Simulation summary

Crystal & Space group & Method & Theoretical band gap [eV] \\
\hline
trigonal La$_{2}$O$_{2}$(CN$_{2}$) & P$\bar{3}$m1 & r2SCAN & 4.1 \\